Calculated properties

HSE06-D3//r2SCAN+rVV10 gives AlHMe2 adsorbed on α-cristobalite SiO2(101) with 4.9 single silanols per nm² (coverage 0.61 per nm², intact) (remark: the same calculation in r2SCAN+rVV10 missed its lab check; counts from the monomer, though the vapour can be largely dimers) an E_ads (negative for stable adsorption) of -1.36 eV.
r2SCAN+rVV10//rev-vdW-DF2 predicts that chd adsorbed on Ir(111) precovered with 11.6 F per nm² (1.03 nm² cell, chd: 1,3-cyclohexadiene) (remark: the same calculation in rev-vdW-DF2 missed its lab check on clean surfaces) has an adsorption energy (negative values indicate binding) of -3.78 eV and a shift in adsorption energy vs. the clean surface (positive if weaker) of -0.82 eV.
vdW-DF2 predicts that SiMe3F adsorbed on bare CoSi2(111), ending in a Si-Co-Si trilayer (coverage 0.91 per nm², intact) (remark: not checked against measurements) has an E_ads (negative for stable adsorption) of -0.34 eV.
RPBE predicts that atomic F adsorbed on Pt(111), with a quarter layer of O in fcc hollows (2×2) (coverage 0.94 per nm²) (remark: not checked against measurements) has an E_ads (negative for stable adsorption) of -2.70 eV and an adsorption energy E_ads, with ½ E(F2) as the adsorbate reference of -1.72 eV.